First-principles data

LDA predicts that Na2HgSnSe4 (I-42m, no. 121) has an average electron effective mass of 0.17 m_e.